[r²SCAN] AgZnPO4 (silver zinc phosphate) [P21]: oxygen 2p occupation number per atom = 5.1, band center ε_2p − E_VBM of occupied O states = -3.69 eV
[r²SCAN] FeLa4Si [P-1]: silicon 3p occupation number per atom = 2.9, mean energy of the filled silicon 3p states measured from the Fermi level = -1.79 eV
[r²SCAN] TeO3 (tellurium trioxide) [Pnma]: tellurium 5s occupation number per atom = 0.7, band center ε_5s − E_VBM of occupied Te states = -10.12 eV, tellurium 5p occupation number per atom = 1.2, band center ε_5p − E_VBM of occupied Te states = -6.08 eV, oxygen 2p occupation number per atom = 5.0, band center ε_2p − E_VBM of occupied O states = -2.33 eV
[r²SCAN] Ce2N4W [I4/mmm]: cerium 5d occupation number per atom = 1.4, mean energy of the filled cerium 5d states measured from the Fermi level = -3.63 eV, cerium 4f occupation number per atom = 1.1, mean energy of the filled cerium 4f states measured from the Fermi level = -0.83 eV, tungsten 5d occupation number per atom = 3.4, mean energy of the filled tungsten 5d states measured from the Fermi level = -4.94 eV
[r2SCAN+rVV10] Pd2RhTe6 [C2/m]: palladium 4d occupation number per atom = 9.1, mean energy of the filled palladium 4d states measured from the Fermi level = -3.97 eV, rhodium 4d occupation number per atom = 8.3, mean energy of the filled rhodium 4d states measured from the Fermi level = -2.75 eV, tellurium 5s occupation number per atom = 1.9, mean energy of the filled tellurium 5s states measured from the Fermi level = -11.59 eV
[r2SCAN+U] O12Pu3Rb2V [C2/m]: vanadium 3d occupation number per atom = 2.8, band center ε_3d − E_VBM of occupied V states = -3.78 eV, oxygen 2p occupation number per atom = 4.5, band center ε_2p − E_VBM of occupied O states = -2.78 eV
[r²SCAN] Co4Pt3 [I4/mmm]: cobalt 3d occupation number per atom = 7.7, mean energy of the filled cobalt 3d states measured from the Fermi level = -2.85 eV, platinum 5d occupation number per atom = 9.0, mean energy of the filled platinum 5d states measured from the Fermi level = -3.75 eV
[r²SCAN] Au2Ge3 [P63/mmc]: gold 5d occupation number per atom = 9.5, mean energy of the filled gold 5d states measured from the Fermi level = -5.51 eV, germanium 4s occupation number per atom = 1.7, mean energy of the filled germanium 4s states measured from the Fermi level = -8.17 eV, germanium 4p occupation number per atom = 2.6, mean energy of the filled germanium 4p states measured from the Fermi level = -3.80 eV
[r²SCAN] Al4AuRh5 [P4/mmm]: rhodium 4d occupation number per atom = 8.5, mean energy of the filled rhodium 4d states measured from the Fermi level = -2.94 eV, gold 5d occupation number per atom = 9.7, mean energy of the filled gold 5d states measured from the Fermi level = -4.01 eV, aluminum 3p occupation number per atom = 2.0, mean energy of the filled aluminum 3p states measured from the Fermi level = -4.46 eV
[r²SCAN] Co2FeNi [Cmme]: iron 3d occupation number per atom = 6.7, mean energy of the filled iron 3d states measured from the Fermi level = -3.17 eV, cobalt 3d occupation number per atom = 7.8, mean energy of the filled cobalt 3d states measured from the Fermi level = -2.80 eV, nickel 3d occupation number per atom = 8.8, mean energy of the filled nickel 3d states measured from the Fermi level = -2.42 eV
[r2SCAN+U] Bi2Ca2Cu3O10Sr2 [I4/mmm]: bismuth 6s occupation number per atom = 1.7, mean energy of the filled bismuth 6s states measured from the Fermi level = -10.59 eV, bismuth 6p occupation number per atom = 1.6, mean energy of the filled bismuth 6p states measured from the Fermi level = -4.41 eV, copper 3d occupation number per atom = 9.2, mean energy of the filled copper 3d states measured from the Fermi level = -4.13 eV
[r²SCAN] Pd12Sn3W [P4/mmm]: tungsten 5d occupation number per atom = 4.7, mean energy of the filled tungsten 5d states measured from the Fermi level = -3.48 eV, palladium 4d occupation number per atom = 9.3, mean energy of the filled palladium 4d states measured from the Fermi level = -3.35 eV, tin 5s occupation number per atom = 1.4, mean energy of the filled tin 5s states measured from the Fermi level = -8.03 eV
[r²SCAN] Ga2Ni5Rh [Pbam]: nickel 3d occupation number per atom = 8.8, mean energy of the filled nickel 3d states measured from the Fermi level = -1.88 eV, rhodium 4d occupation number per atom = 8.4, mean energy of the filled rhodium 4d states measured from the Fermi level = -2.77 eV, gallium 4s occupation number per atom = 1.3, mean energy of the filled gallium 4s states measured from the Fermi level = -7.48 eV
[r²SCAN] BiIr2O6 [P-31m]: bismuth 6s occupation number per atom = 1.8, band center ε_6s − E_VBM of occupied Bi states = -9.39 eV, bismuth 6p occupation number per atom = 1.2, band center ε_6p − E_VBM of occupied Bi states = -5.22 eV, iridium 5d occupation number per atom = 6.6, band center ε_5d − E_VBM of occupied Ir states = -3.81 eV
[r²SCAN] PdAu4In2 [Cmmm]: indium 5p occupation number per atom = 2.1, mean energy of the filled indium 5p states measured from the Fermi level = -4.01 eV
[r²SCAN] Pd2Sn3Ti3 [P-62m]: titanium 3d occupation number per atom = 2.9, mean energy of the filled titanium 3d states measured from the Fermi level = -1.81 eV, palladium 4d occupation number per atom = 9.3, mean energy of the filled palladium 4d states measured from the Fermi level = -3.81 eV, tin 5s occupation number per atom = 1.4, mean energy of the filled tin 5s states measured from the Fermi level = -7.92 eV
[r2SCAN+U] F6Ge2Mn [C2/c]: fluorine 2p occupation number per atom = 5.6, band center ε_2p − E_VBM of occupied F states = -4.34 eV
[r²SCAN] La3N3Ni2P2 [I4/mmm]: lanthanum 5d occupation number per atom = 1.6, mean energy of the filled lanthanum 5d states measured from the Fermi level = -2.97 eV, lanthanum 4f occupation number per atom = 0.2, mean energy of the filled lanthanum 4f states measured from the Fermi level = -2.32 eV, nickel 3d occupation number per atom = 8.9, mean energy of the filled nickel 3d states measured from the Fermi level = -2.53 eV
[r²SCAN] AsCHfTa [P-6m2]: hafnium 5d occupation number per atom = 3.0, tantalum 5d occupation number per atom = 3.9, mean energy of the filled tantalum 5d states measured from the Fermi level = -3.68 eV, carbon 2p occupation number per atom = 3.3, mean energy of the filled carbon 2p states measured from the Fermi level = -4.32 eV, arsenic 4s occupation number per atom = 1.5
[r2SCAN+U] AgBa2Co3F12 [C2/m]: fluorine 2p occupation number per atom = 5.7, band center ε_2p − E_VBM of occupied F states = -3.88 eV
[r²SCAN] LaRhGeSi [P21/m]: lanthanum 5d occupation number per atom = 2.2, mean energy of the filled lanthanum 5d states measured from the Fermi level = -2.76 eV, lanthanum 4f occupation number per atom = 0.2, mean energy of the filled lanthanum 4f states measured from the Fermi level = -1.87 eV, rhodium 4d occupation number per atom = 8.4, mean energy of the filled rhodium 4d states measured from the Fermi level = -3.55 eV
[r2SCAN+rVV10] C12H21F2NO3S [P21]: carbon 2p occupation number per atom = 2.8, band center ε_2p − E_VBM of occupied C states = -4.71 eV, hydrogen 1s occupation number per atom = 0.7, band center ε_1s − E_VBM of occupied H states = -4.82 eV, oxygen 2p occupation number per atom = 4.6, band center ε_2p − E_VBM of occupied O states = -3.37 eV
[r²SCAN] AgF6V [P42/mcm]: silver 4d occupation number per atom = 9.9, band center ε_4d − E_VBM of occupied Ag states = -0.48 eV, vanadium 3d occupation number per atom = 2.6, band center ε_3d − E_VBM of occupied V states = -5.55 eV, fluorine 2p occupation number per atom = 5.5, band center ε_2p − E_VBM of occupied F states = -3.94 eV
[r2SCAN+rVV10] ZrTe2 (zirconium ditelluride) [C2/m]: zirconium 4d occupation number per atom = 2.9, tellurium 5s occupation number per atom = 1.8, mean energy of the filled tellurium 5s states measured from the Fermi level = -11.19 eV, tellurium 5p occupation number per atom = 4.4, mean energy of the filled tellurium 5p states measured from the Fermi level = -2.78 eV